{"formula": "Mg₃Y₃PdCuAl", "sg": "P3", "case": "neutral Al-on-Mg antisite defect (Al_Mg), cell size N_atoms = 27", "xc": "r2SCAN+SOC", "density of states within about 0.4 eV of the Fermi energy [states/eV per atom]": 0.655}
{"formula": "Ta₆Ni₇", "sg": "R-3m", "xc": "GGA-PBEsol", "density of states within about 0.4 eV of the Fermi energy [states/eV per atom]": 1.002, "isotropic shear modulus μ (Hill approximation) [GPa]": 109.1, "polycrystalline Young's modulus (Hill) [GPa]": 283.9, "elastic stiffness c11 [GPa]": 400.8, "elastic stiffness c12 [GPa]": 172.4, "elastic stiffness c13 [GPa]": 144.0}
{"formula": "VAu₆Ag", "sg": "P4/mmm", "xc": "GGA-PBEsol", "density of states within about 0.4 eV of the Fermi energy [states/eV per atom]": 0.720, "largest on-site spin moment [μ_B]": 2.462}
{"formula": "Pd2AuSi4", "sg": "R-3m", "case": "neutral Si-on-Au antisite, 28-atom cell", "xc": "AM05", "density of states within about 0.4 eV of the Fermi energy [states/eV per atom]": 0.317}
{"formula": "TiPdIn", "sg": "P-62m", "xc": "BEEF-vdW", "density of states within about 0.4 eV of the Fermi energy [states/eV per atom]": 0.856}
{"formula": "Re₃As₇", "sg": "Im-3m", "xc": "DFT-LDA", "density of states within about 0.4 eV of the Fermi energy [states/eV per atom]": 0.470}
{"formula": "La2Au3GaAl4", "sg": "C222", "xc": "r²SCAN", "density of states within about 0.4 eV of the Fermi energy [states/eV per atom]": 0.419}
{"formula": "Hf₄GeC₂P", "sg": "P-6m2", "xc": "SG4", "density of states within about 0.4 eV of the Fermi energy [states/eV per atom]": 0.316}
{"formula": "La₂Pd₂SiGe₃", "sg": "Amm2", "xc": "optB88-vdW", "density of states within about 0.4 eV of the Fermi energy [states/eV per atom]": 0.443}
{"formula": "Pd₂AsTe", "sg": "P2₁/c", "xc": "GGA-PBEsol", "density of states within about 0.4 eV of the Fermi energy [states/eV per atom]": 0.470}
{"formula": "Hf₄InC₂Te", "sg": "Amm2", "xc": "GGA-PBEsol", "density of states within about 0.4 eV of the Fermi energy [states/eV per atom]": 0.248}
{"formula": "Hf₅Si₃", "sg": "P-31m", "xc": "vdW-DF-cx", "density of states within about 0.4 eV of the Fermi energy [states/eV per atom]": 0.491}
{"formula": "MgY₃Ni₈", "sg": "Cm", "xc": "HSE", "density of states within about 0.4 eV of the Fermi energy [states/eV per atom]": 0.460}
{"formula": "TaW₃Mo₃N₇", "sg": "Cm", "case": "Nb incorporated on the Mo sublattice (Nb_Mo) (site 1 of 3), 1 of 9 replaced", "xc": "r²SCAN", "density of states within about 0.4 eV of the Fermi energy [states/eV per atom]": 0.458}
{"formula": "Rh₃Ni", "sg": "I4/mmm", "xc": "GGA-PBEsol", "density of states within about 0.4 eV of the Fermi energy [states/eV per atom]": 1.515, "largest on-site spin moment [μ_B]": 0.000}
{"formula": "SrRh₄P₃", "sg": "P4/mmm", "case": "neutral vacancy on the Sr sublattice (V_Sr), cell size N_atoms = 32", "xc": "GGA-PBEsol", "density of states within about 0.4 eV of the Fermi energy [states/eV per atom]": 0.361}
{"formula": "Sc4CNSe2", "sg": "P2/m", "xc": "r²SCAN", "density of states within about 0.4 eV of the Fermi energy [states/eV per atom]": 0.283}
{"formula": "A15 Cr₃Rh", "case": "Lu incorporated on the Rh sublattice (Lu_Rh), doped with 25% lutetium", "xc": "DFT-LDA", "density of states within about 0.4 eV of the Fermi energy [states/eV per atom]": 1.222}
{"formula": "HfZrTa₂Se₈", "case": "neutral vacancy on the Se sublattice (V_Se) (next to 1 Ta and 2 Zr) in a sheet, cell size N_atoms = 36", "xc": "HSE12s", "density of states within about 0.4 eV of the Fermi energy [states/eV per atom]": 0.201}
{"formula": "famatinite-type Cu₃AsSe₄", "case": "Ir incorporated on the Cu sublattice (Ir_Cu) (site 2 of 2), 1 of 12 replaced", "xc": "r2SCAN+SOC", "density of states within about 0.4 eV of the Fermi energy [states/eV per atom]": 0.377}
{"formula": "La₂Pt₃Al₄Sn", "sg": "P-4m2", "case": "Ge incorporated on the Sn sublattice (Ge_Sn), 1 of 4 replaced", "xc": "GGA-PBEsol", "density of states within about 0.4 eV of the Fermi energy [states/eV per atom]": 0.595}
{"formula": "Hf₄Zr₃CN₆", "sg": "Cm", "xc": "HSEsol", "density of states within about 0.4 eV of the Fermi energy [states/eV per atom]": 0.260}
{"formula": "RhNi₄CuAl₆", "sg": "Amm2", "case": "neutral Ni-on-Al antisite defect (Ni_Al) (next to 6 Al, 6 Ni and 2 Rh), cell size N_atoms = 24", "xc": "r²SCAN", "density of states within about 0.4 eV of the Fermi energy [states/eV per atom]": 0.443}
{"formula": "Hf3Zr2Se6Te4", "sg": "P3m1", "case": "neutral Se-on-Te antisite (site 1 of 4), 45-atom cell", "xc": "r2SCAN+D3(BJ)", "density of states within about 0.4 eV of the Fermi energy [states/eV per atom]": 0.189}
{"formula": "TaNb2Mn3", "sg": "P4/mmm", "case": "neutral Mn vacancy (next to 4 Nb and 4 Ta), 24-atom cell", "xc": "AM05", "density of states within about 0.4 eV of the Fermi energy [states/eV per atom]": 0.564}
{"formula": "Sr₃Mg₂Au₄Ga₂", "sg": "P-3m1", "xc": "r²SCAN", "density of states within about 0.4 eV of the Fermi energy [states/eV per atom]": 0.505}
{"formula": "IrGa4Al", "sg": "I4/mcm", "xc": "GGA-PBEsol", "density of states within about 0.4 eV of the Fermi energy [states/eV per atom]": 0.388}
{"formula": "BaAuGa", "sg": "P2₁3", "xc": "r2SCAN+SOC", "density of states within about 0.4 eV of the Fermi energy [states/eV per atom]": 0.370}
{"formula": "TaWSi₄", "sg": "C2/m", "case": "Ge incorporated on the Si sublattice (Ge_Si) (next to 5 Si, 4 Ta and 1 W), 1 of 24 replaced", "xc": "r²SCAN", "density of states within about 0.4 eV of the Fermi energy [states/eV per atom]": 0.233}
{"formula": "Zr10IrSb5", "sg": "C2", "xc": "optPBE-vdW", "density of states within about 0.4 eV of the Fermi energy [states/eV per atom]": 0.820}
{"formula": "Mg₄AuZn₃", "sg": "R-3m", "xc": "r2SCAN+SOC", "density of states within about 0.4 eV of the Fermi energy [states/eV per atom]": 0.282}
{"formula": "Ta₆MoC₇", "sg": "C2/m", "case": "Sc incorporated on the Ta sublattice (Sc_Ta) (site 1 of 3), 1 of 18 replaced", "xc": "r2SCAN+SOC", "density of states within about 0.4 eV of the Fermi energy [states/eV per atom]": 0.319}